Calculated properties

conversion of NH3* and Br* into NH2* and HBr* over the silicon-terminated (10-11) facet of hexagonal MoSi2 by RPBE//rev-vdW-DF2 (remark: the surface itself rearranges) => barrier height from the separately adsorbed reactants 1.39 eV
reaction Ru(chd)* + O* → Ru(cyclo[CH2CHCHCHCHCH])* + OH* on Ru(10-11), chd: 1,3-cyclohexadiene by r2SCAN+rVV10//rev-vdW-DF2 (remark: the same calculation in rev-vdW-DF2 missed its lab check) => barrier height from the separately adsorbed reactants 1.32 eV
the reaction CCHCH2CCCHCHC* + O* → CCHCHCCCH2CC* + OH* on Ir(211) by optB88-vdW//rev-vdW-DF2 (remark: the same calculation in rev-vdW-DF2 missed its lab check) => barrier height from the separately adsorbed reactants 1.97 eV
Ta(C2H5)(CH3)3Cl(a) + H(a) → Ta(CH3)3Cl(a) + C2H6(a) on Al3Ta(110) (Al-terminated) by r2SCAN+rVV10//rev-vdW-DF2 (remark: the same calculation in rev-vdW-DF2 missed its lab check; a lower minimum lies just before the saddle; only an estimate, as no saddle converged) => barrier height from the separately adsorbed reactants 0.53 eV
H transfer from HCOOH* to Me-amd* to form HMe-amd* and HCOO* on Cu(111), HMe-amd: N,N'-dimethylacetamidine, Me-amd: N,N'-dimethylacetamidinate by r2SCAN+rVV10//rev-vdW-DF2 (remark: the same calculation in rev-vdW-DF2 missed its lab check; the top lies below the separated reactants or products) => barrier height from the separately adsorbed reactants -0.02 eV
reaction Mo((CH3)3CN)2(N(CH3)2)2* + H* → Mo((CH3)3CN)2(N(CH3)2)* + HN(CH3)2* on Mo(111) by r2SCAN+rVV10//rev-vdW-DF2 (remark: the same calculation in rev-vdW-DF2 missed its lab check; only an estimate, as no saddle converged; the top lies below the separated reactants or products) => barrier height from the separately adsorbed reactants -0.07 eV
reaction W(Cp)* + H* → W* + CpH* on W(110) by r2SCAN+rVV10//rev-vdW-DF2 (remark: the same calculation in rev-vdW-DF2 missed its lab check; the saddle is only one stage's, and another may be higher; DFT didn't follow the whole path) => barrier height from the separately adsorbed reactants 1.73 eV
TiH(CH3)Cl2(a) + H(a) → Ti(CH3)Cl2(a) + H2(a) on Al3Ti(110) (Al-terminated) by RPBE//rev-vdW-DF2 (remark: the saddle is only one stage's, and another may be higher; DFT didn't follow the whole path) => barrier height from the separately adsorbed reactants 0.83 eV
elementary step MoCl4* + H* → MoCl3* + HCl* on β-Mo2N(001) with mixed Mo/N termination by rev-vdW-DF2 (remark: this method missed its lab check; only an estimate, as no saddle converged) => barrier height from the separately adsorbed reactants 2.59 eV
NH3* + Cl* → NH2* + HCl* on the Si-terminated HfSi(210) surface (b < c < a) by RPBE//rev-vdW-DF2 (remark: freeing the products takes more than this barrier; a reactant or product has no intact minimum) => barrier height from the separately adsorbed reactants 2.05 eV
the reaction Rh(CH2CHCH2)3* + O* → Rh(CH2CHCH2)2* + CH2CHCH2O* on Rh(111) precovered with 10.2 O per nm², 1.57 nm² cell by r2SCAN+rVV10//rev-vdW-DF2 (remark: the same calculation in rev-vdW-DF2 missed its lab check on clean surfaces' barriers; only an estimate, as no saddle converged; the slab's lower magnetic state isn't used) => barrier height from the separately adsorbed reactants 1.21 eV
reaction NH* + O* → OH* + N* on Ru/Si-terminated CsCl-type RuSi(110) by RPBE//rev-vdW-DF2 => barrier height from the separately adsorbed reactants 1.11 eV
step W(OH)F4* + H* → WF4* + H2O* on the Si-terminated (112) facet of the tetragonal phase of WSi2 by optB88-vdW//rev-vdW-DF2 (remark: the same calculation in rev-vdW-DF2 missed its lab check; only an estimate, as no saddle converged) => barrier height from the separately adsorbed reactants 2.38 eV
reaction of the adsorbed tetramethylethylenediamine complex Ni(tmeda)Cl2 with adsorbed AlI2 to yield the adsorbates Ni(tmeda)Cl and AlClI2 on NiAl(110) terminated by aluminum and nickel, tmeda: tetramethylethylenediamine by rev-vdW-DF2 (remark: this method missed its lab check; further bonds break past the saddle) => barrier height from the separately adsorbed reactants 0.02 eV